Calculated properties

- polar Pca2₁ Hf0.5Zr0.5O2 containing Fe on 6.25% of cation sites together with compensating O-site vacancies on 1.56% of O sites, fully relaxed Hf15Zr15Fe2O63 supercell, one special quasi-random structure: HSE06 on r²SCAN+rVV10 geometries (remark: not checked against measurements) calculated band gap (counting any defect levels) 3.72 eV